Computed values

rev-vdW-DF2 gives an ordered monolayer of the phosphonic acid C7H9O3P (R-PO(OH)2 → RPO3H* + H*, R = benzyl, H* on a surface anion) on bare AlN(10-10) (remark: not checked against measurements; a small difference, which magnifies errors; at one density or more, protons moved, so the layer isn't quite the equation's product) a reaction energy ΔE<sub>r</sub> per molecule inserted into the monolayer (from 2.59 to 3.24 molecules/nm², negative if downhill) of -6.5 eV.
BEEF-vdW on rev-vdW-DF2 geometries gives an ordered monolayer of the alcohol C10H5F17O (R-OH → RO* + H*, R = 1H,1H,2H,2H-perfluorodecyl, H* on a surface anion) on bare TiO<sub>2</sub>(110) in the rutile structure (remark: not checked against measurements; sensitive to the slab's thickness; a small difference, which magnifies errors; at one density or more, protons moved, so the layer isn't quite the equation's product) a reaction energy ΔE<sub>r</sub> per molecule inserted into the monolayer (from 2.61 to 3.49 molecules/nm², negative if downhill) of -2.0 eV.